| formula | space group | functional | remark | result |
|---|---|---|---|---|
| ordered Cd0.75Hg0.25Se0.25Te0.75 | Pmm2, No. 25 | DFT (PBEsol) | doubtful: the gap is so narrow that the bands may be crossed or inverted | theoretical min. direct gap 0.109 eV |
| ScGeTe3 | P-31m, No. 162 | rVV10 | without LO-TO splitting | highest phonon wavenumber at q = 0 (without LO–TO splitting) 270 1/cm |